Computed values

With PBEsol on HSE06 geometries, we obtain for a N interstitial in wurtzite aluminium nitride (charge +2, spin 1/2, about C1 symmetry, nucleus: Al with 4 N at 1.83 to 1.95 Å, 2.75 Å from the atom with the most spin) a ²⁷Al C$_{Q}$ of 17.1 MHz and a spin-up minus spin-down electron count in the atom's Voronoi cell of 0.035 electrons.

With r²SCAN on HSE06 geometries, we obtain for Zr incorporated on the Al sublattice in corundum (aluminum(III) oxide) (charge 0, spin 1/2, about C1 symmetry, nucleus: Al with 6 O at 1.84 to 2.01 Å, 3.5 Å from the atom with the most spin) a ²⁷Al C$_{Q}$ of -5.83 MHz and a spin-up minus spin-down electron count in the atom's Voronoi cell of 0.005 electrons.

With DD-PBE0 on HSE06 geometries, we obtain for Al incorporated on the Hf sublattice in o-hafnium(IV) oxide in Pca2$_{1}$ (charge 0, spin 1/2, about C1 symmetry, nucleus: Al with 6 O at 1.91 to 2.01 Å, part of the defect, 1.97 Å from the atom with the most spin) (remark: a lower, rearranged state exists; the electron may be partly the host's own) a ²⁷Al C$_{Q}$ of 3.18 MHz and a spin-up minus spin-down electron count in the atom's Voronoi cell of -0.008 electrons.

Calculations on Al on Si's site next to interstitial Cr in diamond cubic Si in Fd-3m (charge 0, spin 5/2, about C3v symmetry, nucleus: Al with 4 Si at 2.36 to 2.49 Å and 1 Cr at 2.51 Å, part of the defect, 2.51 Å from the atom with the most spin) with HSE06 yield a ²⁷Al C$_{Q}$ of -11.7 MHz, an EFG asymmetry (V$_{xx}$ − V$_{yy}$)/V$_{zz}$ of 0.00, a spin-up minus spin-down electron count in the atom's Voronoi cell of 0.077 electrons, an integrated s spin density inside the atomic PAW sphere of -0.004 electrons, an atomic p spin population ρ$_{p}$ (PAW sphere) of 0.014 electrons and a d-projected spin magnetization within the atom's PAW sphere of 0.005 electrons.

Calculations on Al incorporated on the Si sublattice complexed with C incorporated on the Si sublattice in quartz (silicon(IV) oxide) in P3$_{2}$21 (charge +1, spin 1, about C1 symmetry, nucleus: Al with 4 O at 1.68 to 1.81 Å, part of the defect, 3.56 Å from the atom with the most spin) with DD-PBE0 on HSE06 geometries yield a ²⁷Al C$_{Q}$ of -13.8 MHz and a spin-up minus spin-down electron count in the atom's Voronoi cell of -0.010 electrons.